DFT results

hexagonal NiPdP in No. 189 by PET-OMat-S (machine-learned potential) -> formation energy -0.3 eV/atom
MnGeO3 in Pmma by rVV10 (remark: not the ground state) -> formation energy -1.6 eV/atom
hexagonal Sc3Zn4Si2 in No. 189 by PET-MAD-S 1.6 (machine-learned potential) -> formation energy -0.6 eV/atom
orthorhombic ordered NbNiSi0.5Ge0.5 in No. 74 by MACE-MPA-0 (machine-learned potential) -> formation energy -0.6 eV/atom